First-principles data

a SrLa2Ta2N6(1 0 1) slab (I4/mmm, No. 139) (outermost layer TaN, subsurface N) was studied in DFT-r2SCAN, where its surface energy equals 1.18 J m-2.
Within DFT-HSE06, H in an interstitial position (H_{i}) in MgCdSi2P4 (I-4, No. 82) is found to have a (+/-) transition level above the valence band of 1.59 eV and a (+/-) transition level below the conduction band of 0.52 eV.
Within DFT-r2SCAN, the (110) surface of In2IrO6 (P42/mnm) (ending in O over 2 O, from the bulk band edges) is found to have an electron affinity of 6.54 eV.
Within DFT-r2SCAN, the (10-12) surface of Ba3MgSb2O9 (P63/mmc) (ending in 2 O over half a plane of Ba4O2, O, Sb and BaO, from the bulk band edges) is found to have an electron affinity of 2.03 eV.
Within DFT-r2SCAN, the Ga-O pair (Ga_{Si}–O_{C}) in 4H-SiC is found to have a lowest energy found at a separation of 3.61 Å relative to the nearest-neighbor pair (charge state +1) of 1.05 eV and a lowest energy found at a separation of 3.62 Å relative to the nearest-neighbor pair (charge state +1) of 1.05 eV.
Within DD-RSH-CAM, Li incorporated on the Zn sublattice (Li_{Zn}) in Cd3ZnS4 (P-43m, No. 215) is found to have a (+/-) transition level above the valence band of 0.72 eV and a (+/-) transition level below the conduction band of 2.21 eV.
Within DFT-r2SCAN, a randomly substituted solid solution of Be0.25Zn0.75SiN2 (Pna21, No. 33) is found to have an average nearest-neighbor distance d(Be–N) of 1.85 Å and an average nearest-neighbor distance d(Zn–N) of 2.02 Å.
A N antisite on the Si site (N_{Si}) in SrSiN2 (P21/c, No. 14) was studied in r²SCAN with HSE06 band edges, where its number of unpaired spins in charge state +1 equals 0.00, its number of unpaired spins in charge state 0 equals 1 and its number of unpaired spins in charge state -1 equals 0.00.